Calculated properties

When the reaction Si-CH3 + H2S → Si-SH + CH4 of one molecule with one Si-CH3 bond in amorphous hydrogenated silicon carbide (a-SiC:H) containing 42 at.% hydrogen (Si40C44H60 model) (for one 1.89 Å Si–C bond giving a low product, where the attacked Si has 4 C nearest neighbours and the leaving C has 3 H and 1 Si at 104°, 109° and 122° to the bond) is calculated with transition-state theory on r2SCAN+rVV10 (remark: not checked against measurements; the glass is a bond-switching model; may be several orders of magnitude too high; the highest of 2 saddles; no tunnelling or back reaction), the log10 of the rate constant in s⁻¹ (once the molecule is beside the bond, 25 °C) is -20.6 and the log10 of the rate per bond in s⁻¹ (in equilibrium with the gas at 1 bar, 25 °C) is -28.2.
We ran r2SCAN+rVV10 + harmonic transition-state theory on rescaled rev-vdW-DF2 geometries and vibrations on out-diffusion of fluorine at the (111) face of molybdenum (weakest-bound F_ads of 5 per cell (9.7 atoms nm⁻²), starting 2.15–4.3 Å below the surface and ending in the first 2.15 Å below it, both at minimum-energy sites, coadsorbates staying on the surface) (remark: not checked against measurements; metastable, as a structure with another adatom moved lies lower) and found that its log10 of the rate constant in s⁻¹ (200 °C) is 10.8, its log10 of the rate constant in s⁻¹ (300 °C) is 11.2 and its log10 of the rate constant in s⁻¹ (400 °C) is 11.5.
When out-diffusion of oxygen at the (10-11) face of ruthenium (1.5 O atoms/nm², from the lowest-energy site at a depth of 2.15–4.3 Å to the lowest-energy site within 2.15 Å below the surface) is calculated with RPBE + harmonic transition-state theory on rescaled rev-vdW-DF2 geometries and vibrations (remark: the same calculation in rev-vdW-DF2 missed its lab check), the log10 of the rate constant in s⁻¹ (200 °C) is -0.5, the log10 of the rate constant in s⁻¹ (300 °C) is 1.9 and the log10 of the rate constant in s⁻¹ (400 °C) is 3.5.
When bulkward diffusion of H at Ni(111) (ferromagnetic) (most weakly bound H of a 14.7 atoms/nm² adlayer (7 per cell), others left on the surface, from its most stable surface site to the most stable site up to 2.15 Å deep, no tunneling) is calculated with rev-vdW-DF2 + harmonic transition-state theory (remark: not checked against measurements; the saddle leads to a state with another adatom moved), the log10 of the rate constant in s⁻¹ (200 °C) is 5.2, the log10 of the rate constant in s⁻¹ (300 °C) is 6.6 and the log10 of the rate constant in s⁻¹ (400 °C) is 7.6.